Simulation summary

dried a-SiO₂ slab with a free OH coverage of 1.4 nm⁻² and strained Si exposed at the surface, C atom (in C2H6N; bonded to 3 H and N; one of 2 alike) of reacted Ta(NMe2)5 (split into C8H24N4Ta (on O) and C2H6N (on Si)), adsorbed at an areal density of 0.69/nm² / r2SCAN+rVV10 (remark: one small patch, and a learned potential made the glass; the surface is metastable, as it has a lower form; other products may be lower) / shortest bond length C-H: 1.09 Å / longest bond length C-H: 1.10 Å / bond length C-N: 1.45 Å / height above the adsorbate-free surface's top heavy atom: 0.5 Å
pristine monoclinic HfO₂(-111), C atom (bonded to 3 H and C; 2.2 Å above the adsorbate-free surface's top heavy atom; one of 2 alike) of intact adsorbed GaEt3, adsorbed at an areal density of 0.76/nm² / r2SCAN+rVV10 / shortest bond length C-H: 1.09 Å / longest bond length C-H: 1.10 Å / bond length C-C: 1.53 Å
bare Mo(110) surface, C atom (bonded to 3 H and N, and to Mo of the surface) of intact adsorbed Ta(NMe2)5, adsorbed at an areal density of 0.89/nm² / r2SCAN+rVV10 (remark: partly dissociated, with a bond stretched by over 18%; at best metastable, as a reacted form is lower) / shortest bond length C-H: 1.10 Å / longest bond length C-H: 1.13 Å / bond length C-N: 1.46 Å / bond length C-Mo (to the surface): 2.61 Å / height above the adsorbate-free surface's top heavy atom: 2.5 Å
bare Ru(0001) surface, C atom (in C2H5; bonded to 2 H and C, and to 2 Ru of the surface) of reacted EtI (split into C2H5 (on Ru) and I (on Ru)), adsorbed at an areal density of 0.99/nm² / r2SCAN+rVV10 (remark: other products may be lower) / shortest bond length C-H: 1.10 Å / longest bond length C-H: 1.16 Å / bond length C-C: 1.52 Å / shortest bond length C-Ru (to the surface): 2.17 Å / longest bond length C-Ru (to the surface): 2.36 Å / height above the adsorbate-free surface's top heavy atom: 1.9 Å